optPBE-vdW run on Sc5Rh4Cu (P4/mmm), [100]–[001] shear strain: +3% finished: density of states within about 0.2 eV of the Fermi level = 0.455 states/eV per atom, energy relative to the unstrained cell = 2.400 meV/atom, shear stress = 1.536 GPa